Simulation summary

compound & space group & case & measured & method & remark & result \\
\hline
Sr4AgCu3 & Pmm2 & - & - & DFT (PBEsol) & - & formation energy from the elements -0.08 eV/atom \\
Al$_{3}$Cu & P6$_{3}$/mmc, #194 & with the lattice vectors of RhAl$_{3}$ & - & DFT (PBEsol) & - & density of electronic states g(E) within roughly 0.2 eV on either side of the Fermi level 0.401 states/eV per atom \\
BeZn4S3Se2 & I-4m2 & - & - & HSE06 hybrid DFT & - & calculated bandgap energy 3.37 eV \\
B$_{2}$FeMo$_{2}$ & P4/mbm, #127 & under biaxial strain of +0.8% in the (110) plane & - & WC & - & magnetic moment 0.37 μB per atom \\
ordered Si$_{0.25}$Ge$_{0.75}$ & P3m1, #156 & - & - & DFT (PBEsol) & - & volume 22.0 Å^3/atom \\
HgMg$_{2}$SSe$_{3}$Zn & Cm, #8 & pressurized to 4.5 GPa & - & DFT (PBEsol) & - & m$_{h}$* (harmonic average over directions) 0.326 m_e \\
MgPb$_{2}$SnTe$_{4}$ & C2/m, #12 & - & - & DFT (PBEsol) & - & average Mg-site bond length (6 nearest neighbors) 3.006 angstrom \\
Y3CuSnSe7 & P63 & - & density = 5.8564 g/cm³ (hexagonal, calculated from X-ray cell), a = 10.127, c = 6.359 Å (hexagonal) & r2SCAN meta-GGA & - & crystal density 5.666 g cm⁻³; nearest-neighbor distance averaged over all atoms 2.546 angstrom; unit cell dimension a 10.20 angstrom; unit-cell edge length c 6.514 angstrom; average Y-site bond length (9 nearest neighbors) 3.122 angstrom \\
AsNa$_{6}$PS$_{8}$ & Pm, #6 & -1% strain applied along the [001] axis & - & r2SCAN meta-GGA & - & energy relative to the unstrained structure -0.035 meV atom⁻¹; uniaxial stress (tension positive) -0.087 GPa \\
MoSe$_{6}$V$_{2}$ & P$\bar{6}$m2, #187 & - & - & TASK & doubtful: the gap is so narrow that the bands may be crossed or inverted & calculated bandgap energy 0.10 eV \\
CdTe$_{3}$Zn$_{2}$ & P3m1, #156 & - & - & Stillinger-Weber (force field) & - & C44 17.09 GPa; Poisson's ratio from the Hill-averaged bulk and shear moduli 0.318; polycrystalline longitudinal sound velocity 3.667 km/s; polycrystalline transverse sound velocity 1.895 km/s; Debye temperature derived from elastic moduli 202.9 K \\
CdSnBi2 & P4/mmm & - & - & PET-OMat-S (machine-learned potential) & without LO-TO splitting & highest optical phonon frequency at Γ 74 1/cm \\
SrCaF4 & P4/mmm & -3% biaxial strain in the (001) plane & - & HSE06 hybrid DFT & - & volume 14.4 Å^3/atom \\
HgSeSi & P3m1, #156 & pressurized to 1 GPa & - & HSE06 hybrid DFT & - & density of electronic states g(E) within roughly 0.2 eV on either side of the Fermi level 0.235 states/eV per atom; avg. Fermi velocity v$_{F}$ 8.007 10⁵ m/s \\
BaPdCuGa & R3m & - & - & HSE06 hybrid DFT & without LO-TO splitting & highest optical phonon frequency at Γ 193 1/cm \\
C$_{2}$NiO$_{6}$Pb & R$\bar{3}$m, #166 & - & - & LDA+U & - & magnetic moment 0.20 μB per atom \\
AgRh$_{7}$ & Fm$\bar{3}$m, #225 & - & - & LDA+SOC & - & formation energy from the elements 0.16 eV/atom \\
2H-CuGaO2 & P63/mmc & - & CuGaO2 (R-3m): density = 6.034 g/cm³ (X-ray) & DFT (PBEsol) & - & unit cell dimension a 2.974 angstrom; unit-cell edge length c 11.43 angstrom; crystal density 6.270 g cm⁻³; nearest-neighbor distance averaged over all atoms 1.882 angstrom; smallest first-neighbour distance of oxygen 1.845 angstrom; maximum distance from O to its first-shell neighbors 1.993 angstrom \\
Ga$_{2}$S$_{2}$Se$_{3}$Zn$_{2}$ & P$\bar{3}$m1, #164 & - & - & rev-vdW-DF2 & - & crystal density 4.895 g cm⁻³; nearest-neighbor distance averaged over all atoms 2.391 angstrom; unit cell dimension a 3.796 angstrom; unit-cell edge length c 15.53 angstrom; average Ga-site bond length (4 nearest neighbors) 2.412 angstrom \\
Co$_{5}$Ga$_{4}$Mn & P4/mmm, #123 & - & - & MACE-MPA-0 (machine-learned potential) & - & formation energy from the elements -0.26 eV/atom \\
Ga6O & R-3m & - & - & DFT (PBEsol) & - & wavenumber of the lowest-lying optical phonon at the Brillouin zone centre (negative if imaginary) 48.24 1/cm \\
CaCdMo$_{2}$O$_{8}$ & I$\bar{4}$, #82 & - & - & DFT (PBEsol) & - & formation energy from the elements -2.21 eV/atom \\
Se$_{5}$Ta$_{2}$ & Pmmn, #59 & under biaxial strain of -1% in the (001) plane & - & GLLB-SC & doubtful & m$_{h}$* (harmonic average over directions) 0.698 m_e \\
C$_{7}$H$_{5}$Br$_{2}$NO$_{2}$ & P$\bar{1}$, #2 & -3% strain along the [001] axis, no transverse cell relaxation & - & optB88-vdW & - & m$_{h}$* (harmonic average over directions) 2.671 m_e \\